Calculated properties

According to HISS, As on Hf's site in monoclinic HfO2 (P21/c) (net spin 1 μB at charge -2 and 0 μB at charge -3) (remark: one charge is never the lowest (negative U); the same atoms are lower as another defect) has a generalized coordinate change ΔQ, charge states -2/-3 of 3.74 amu^½ Å and a largest atomic displacement between the -2 and -3 charge states of 0.24 Å. At the DD-r²SCAN level, copper at an interstitial site paired with a substitutional carbon atom in diamond cubic silicon (total magnetization (μB): 1 for q = 0, 0 for q = -1, metastable minimum for q = 0) (remark: one charge is never the lowest (negative U); the pair isn't bound at some charges) shows a generalized coordinate change ΔQ, charge states 0/-1 of 9.41 amu^½ Å and a largest atomic displacement between the 0 and -1 charge states of 1.00 Å. At the DD-r²SCAN level, iridium at an interstitial site in α-alumina (total magnetization (μB): 0 for q = +3, 1 for q = +2, metastable minimum for q = +3) (remark: the same atoms are lower as another defect) shows a generalized coordinate change ΔQ, charge states +3/+2 of 1.85 amu^½ Å and a largest atomic displacement between the +3 and +2 charge states of 0.22 Å. At the hybrid DFT (HSE06) level, tantalum at an interstitial site in 4H-silicon carbide (total spin moment of 0 μB in the +1 charge state and 1 μB in the 0 charge state) shows a generalized coordinate change ΔQ, charge states +1/0 of 3.41 amu^½ Å and a largest atomic displacement between the +1 and 0 charge states of 0.41 Å. At the DFT (r2SCAN) level, fluorine at an interstitial site in hexagonal gallium nitride (total spin moment of 0 μB in the +1 charge state and 1 μB in the 0 charge state) (remark: one charge is never the lowest (negative U)) shows a generalized coordinate change ΔQ, charge states +1/0 of 4.89 amu^½ Å and a largest atomic displacement between the +1 and 0 charge states of 0.81 Å. According to DFT (r2SCAN), lead substituting for silicon in beta-silicon nitride (P6_3/m, #176) (total spin moment of 1 μB in the -1 charge state and 0 μB in the -2 charge state) (remark: one charge is never the lowest (negative U); it has rearranged away from the named sites) has a generalized coordinate change ΔQ, charge states -1/-2 of 26.75 amu^½ Å and a largest atomic displacement between the -1 and -2 charge states of 1.79 Å. According to hybrid DFT (HSE06), near-interfacial V_O in an amorphous Al2O3/InGaZnO4 bilayer, both layers amorphous (interface 1, depth 2.4 Å into a-InGaZnO4, CN(Ga) = 2, CN(Zn) = 1) (remark: one site in one model; one charge is only metastable; the glass itself may hold the carrier; a nearby site is lower; a lower state of another sort isn't counted; not converged with the cell's size; a lower structure may be missing; this method missed its lab check; includes rebonding) has an offset ΔQ of the potential energy minima in the configuration coordinate diagram, +2/0 of 17.6 amu^½ Å. At the hybrid DFT (HSE06) level, V_N near the Si3N4/Si(111) interface (2.9 Å from interface 2 in a-Si3N4, coordinated by 3 Si) (remark: one site in one model; one charge is only metastable; this method missed its lab check; includes rebonding) shows an offset ΔQ of the potential energy minima in the configuration coordinate diagram, +1/0 of 7.9 amu^½ Å. At the HISS level, zinc substituting for silicon in quartz (silica) (P3_221, #154) (total magnetization (μB): 1 for q = +1, 0 for q = 0, metastable minimum for q = +1) (remark: it has rearranged away from the named sites; the same atoms are lower as another defect) shows a generalized coordinate change ΔQ, charge states +1/0 of 9.09 amu^½ Å and a largest atomic displacement between the +1 and 0 charge states of 0.98 Å. According to hybrid DFT (HSE06), near-interfacial V_O in an amorphous Al2O3/SiO2 bilayer, both layers amorphous (2.1 Å from interface 1 in a-Al2O3, coordinated by 3 Al) (remark: one site in one model; an unsure charge correction; a lower structure may be missing; this method missed its lab check; includes rebonding) has an offset ΔQ of the potential energy minima in the configuration coordinate diagram, +2/0 of 18.0 amu^½ Å. According to HISS, manganese substituting for silicon in zinc-blende SiGe (ordered-alloy cell, N↑ − N↓ equivalent to 3 μB with defect charge 0 and 4 μB with defect charge -1) (remark: may be a broken-symmetry spin state) has a generalized coordinate change ΔQ, charge states 0/-1 of 2.71 amu^½ Å and a largest atomic displacement between the 0 and -1 charge states of 0.14 Å. According to HISS, Rh on Ge's site in diamond-cubic Ge (Fd-3m) (net spin 0 μB at charge +1 and 1 μB at charge 0) has a generalized coordinate change ΔQ, charge states +1/0 of 3.13 amu^½ Å and a largest atomic displacement between the +1 and 0 charge states of 0.13 Å. At the DD-r²SCAN level, Au on In's site in zinc-blende InP (F-43m) (net spin 2 μB at charge 0 and 1 μB at charge -1) (remark: the spin is unsure) shows a generalized coordinate change ΔQ, charge states 0/-1 of 2.91 amu^½ Å and a largest atomic displacement between the 0 and -1 charge states of 0.12 Å. According to DFT (r2SCAN), C on O's site in β-Ga2O3 (C2/m) (on the O site with 3 Ga neighbours at a mean 1.91 Å, net spin 0 μB at charge +2 and 1 μB at charge +1, in a metastable form at charge +1) (remark: one charge is never the lowest (negative U)) has a generalized coordinate change ΔQ, charge states +2/+1 of 2.86 amu^½ Å and a largest atomic displacement between the +2 and +1 charge states of 0.21 Å. According to hybrid DFT (HSE06), sulfur substituting for oxygen in monoclinic IGZO (P2/m, #10) (cations ordered, O site, first shell of 2 Ga + 2 Zn with mean distance 2.03 Å, m_tot = 0 μB at q = +2 and 1 μB at q = +1, metastable (not lowest-energy) state at q = +2) (remark: one charge is never the lowest (negative U)) has a generalized coordinate change ΔQ, charge states +2/+1 of 8.62 amu^½ Å and a largest atomic displacement between the +2 and +1 charge states of 0.67 Å.